DFT results

W$_3$O$_5$ (Pnnm, no. 58)
functional: r²SCAN
calculated density: 10.51 g/cm³
E$_{compound}$ − E$_{competing}$ phases: 79 meV atom⁻¹
cohesive energy of the solid: 6.66 eV atom⁻¹

ordered Rb$_{0.5}$Li$_{0.5}$Cl (P4$_1$2$_1$2, no. 92)
functional: PBE0
computed smallest direct gap: 7.02 eV
calculated density: 2.36 g/cm³
E$_{compound}$ − E$_{competing}$ phases: 32 meV atom⁻¹

Cr$_3$Mn$_2$ (I4/mmm, no. 139), (102) surface
functional: r2SCAN+rVV10
vacuum work function: 4.1 eV

Ga(CO$_3$)F (C222$_1$, no. 20)
functional: r2SCAN+rVV10
calculated density: 4.34 g/cm³
E$_{compound}$ − E$_{competing}$ phases: 56 meV atom⁻¹
cohesive energy of the solid: 5.25 eV atom⁻¹

C$_{28}$H$_2$O$_{10}$N$_{28}$S$_4$ (C2/m, no. 12)
functional: G0W0 from r2SCAN
computed E$_g$,dir − E$_g$ (G0W0, no excitonic effects): 0.00 eV

CsTlCrGeBr6 (I4/m)
functional: r2SCAN+rVV10
remark: the magnetic order is undecided
net magnetic moment μ: 0.4 μB/atom

CuAl$_2$O$_4$ (P4$_2$/mcm, no. 132)
functional: r2SCAN+U+rVV10
incompressibility: 136 GPa

strontium hexaferrite (SrFe$_{12}$O$_{19}$)
functional: r2SCAN with spin-orbit coupling, self-consistent
self-consistent r2SCAN magnetocrystalline anisotropy constant K: 0.39 MJ/m³
self-consistent r2SCAN magnetic anisotropy energy per magnetic atom: 0.071 meV

Ni$_2$Pd$_7$Sb (C2/m, no. 12), (001) surface
functional: r²SCAN
vacuum work function: 4.6 eV

Cr$_2$SnTe$_5$ (P3m1, no. 156)
functional: r2SCAN+rVV10
E$_f$: -0.3 eV atom⁻¹

HfNbMn4 (R3m)
functional: r²SCAN
E$_f$: -0.1 eV atom⁻¹

Co2NiGa3 (P-3m1)
functional: r²SCAN
maximum on-site magnetic moment: 0.95 μB
saturation magnetization: 0.31 T
Fermi-level spin polarization magnitude: 17 %
energy by which FM order is favored over the best competing order: 28 meV per magnetic atom

SrY$_2$NiO$_5$ (Pna2$_1$, no. 33)
functional: r2SCAN+U
net magnetic moment μ: 0.0 μB/atom

La$_3$V$_4$O$_{12}$ (P4$_2$/mmc, no. 131)
functional: r²SCAN
E$_f$: -3.2 eV atom⁻¹

Co$_4$Ni$_2$Cu$_{11}$ (R$\bar{3}$m, no. 166)
functional: r²SCAN
cell volume per atom: 11 Å^3/atom

FeRhO$_2$(SO$_4$) (P1, no. 1)
functional: r2SCAN+U+rVV10
maximum on-site magnetic moment: 3.95 μB
saturation magnetization: 0.00 T
energy by which FM order is favored over the best competing order: -27 meV per magnetic atom

Ca4HfAs4 (Cmc21)
functional: r²SCAN
E$_f$: -1.3 eV atom⁻¹

TiSiOF$_6$ (P2$_1$, no. 4)
functional: r2SCAN+rVV10
E$_f$: -3.5 eV atom⁻¹

CrHf$_7$N$_4$ (Pm, no. 6)
functional: PBEsol
cell volume per atom: 14 Å^3/atom

RuWO$_4$ (P2/c, no. 13)
functional: r2SCAN+rVV10
cell volume per atom: 11 Å^3/atom

ZrSi$_2$S$_6$ (P$\bar{3}$m1, no. 164)
functional: r2SCAN+rVV10
calculated density: 3.00 g/cm³
E$_{compound}$ − E$_{competing}$ phases: 157 meV atom⁻¹
cohesive energy of the solid: 4.73 eV atom⁻¹

CuSc2TeO6 (P42/mnm)
functional: r2SCAN+rVV10
net magnetic moment μ: 0.0 μB/atom

Fe$_6$CoRh$_4$Ga (P2/m, no. 10)
functional: r²SCAN
E$_f$: -0.3 eV atom⁻¹

FeBeSi (Pnma, no. 62)
functional: r²SCAN
computed energy gap: 0.7 eV